Calculated properties

Compound  Space group  System  Theory  Remark  Result
hexagonal InFeO3  -  at a pressure of 3 GPa  GGA-PBEsol  not the ground state  density of states within about 0.2 eV of the Fermi energy 0.673 states/eV per atom; spin polarisation in the vicinity of the Fermi level -82.24 %; highest spin moment of any atom 2.276 μ_B
Ge3Si4C7  R3m  -  r²SCAN  -  lowest zone-centre optic mode frequency (negative when imaginary) 93.14 cm⁻¹; ⟨ε_∞⟩ 6.995; polarization-averaged long-wavelength refractive index 2.645; optical birefringence (extraordinary minus ordinary) 0.046
TiSiC2  R3m  [0001] axis strained uniaxially by +1%  SOGGA  -  computed bandgap 1.18 eV
CdHfZn  I4mm  -  DFT-LDA  -  ΔH_f -0.14 eV atom⁻¹
iron monoboride (FeB)  P-6m2  +0.75% isotropic strain within the (11-20) plane  PET-OMAD-S (machine-learned potential)  -  lowest zone-centre optic mode frequency (negative when imaginary) 539.9 cm⁻¹
YAuNiGe2  I-4m2  -  DFT-LDA  -  density of states within about 0.2 eV of the Fermi energy 0.415 states/eV per atom
TaMnIrRh  Pmmm  -  TASK  -  density of states within about 0.4 eV of the Fermi energy 0.567 states/eV per atom; spin polarisation in the vicinity of the Fermi level -32.36 %; highest spin moment of any atom 3.727 μ_B
Cs2PbCl5Br  I4mm  -  PBEsol+D3  -  effective mass of electrons 0.37 m_0